Sr₂P₄O₁₂·6H₂O (P-1) by r2SCAN meta-GGA → n(H 1s) per atom summed over filled states 0.4, VBM-referenced center of mass of the occupied H 1s partial DOS -6.05 eV, n(P 3p) per atom summed over filled states 1.1, VBM-referenced center of mass of the occupied P 3p partial DOS -5.23 eV, n(O 2p) per atom summed over filled states 5.0, VBM-referenced center of mass of the occupied O 2p partial DOS -2.64 eV
Ba₂ZnGa₄Si₃ (P-4m2) by r2SCAN meta-GGA → mean net atomic charge of Ba from Bader analysis 1.23 e, mean net atomic charge of Zn from Bader analysis -0.19 e, mean net atomic charge of Ga from Bader analysis -0.11 e, mean net atomic charge of Si from Bader analysis -0.61 e